Computed values

Calculations on the monoclinic Cl₈NSc₅ (100) surface [C2/m, #12] with DFT (r2SCAN) yield a work function of 3.43 eV.
With DFT (r2SCAN), we obtain for the monoclinic COZr₂ (001) surface [C2/c, #15] a work function of 2.44 eV.
With DFT (r2SCAN), we obtain for the orthorhombic SSbSc₂ (111) surface [Pnma, #62] a work function of 2.94 eV.
With DFT (r2SCAN), we obtain for the orthorhombic FeGa₂Pt₅ (110) surface [Cmmm, #65] a work function of 4.79 eV.
With DFT (r2SCAN), we obtain for the (001) surface of SrGaP [Pnma] a work function of 3.57 eV.
With DFT (r2SCAN), we obtain for the hexagonal Cu₅In (101̄2) surface [P6̄2m, #189] a work function of 4.41 eV.
Calculations on the (210) surface of MgHfIr2 [Fm-3m] with DFT (r2SCAN) yield a work function of 3.90 eV.
With DFT (r2SCAN), we obtain for the orthorhombic NiTe₂V (010) surface [Pmna, #53] a work function of 4.67 eV.
With DFT (r2SCAN), we obtain for the (10-12) surface of LaNi3Ge2 [P63/mmc] (no spin) a work function of 3.89 eV.
With DFT (r2SCAN), we obtain for the tetragonal SbZr₂ (110) surface [I4/mmm, #139] a work function of 3.68 eV.
Calculations on the inverse perovskite NNd₃Pb (211) surface with DFT (r2SCAN) yield a work function of 2.58 eV.
Calculations on the monoclinic C₃Mo₂Zr₂ (201) surface [C2/m, #12] with DFT (r2SCAN) yield a work function of 3.78 eV.
With DFT (r2SCAN), we obtain for the (110) surface of VReBe4 [F-43m] a work function of 4.83 eV.
Calculations on the monoclinic AsBa₄Br₂S (111) surface [P2/m, #10] with r²SCAN+rVV10 yield a work function of 1.52 eV.
With DFT (r2SCAN), we obtain for the orthorhombic FeMo₅V₆ (112) surface [Immm, #71] a work function of 4.08 eV.
Calculations on the (101) surface of NdCrB4 [Pbam] with DFT (r2SCAN) yield a work function of 3.69 eV.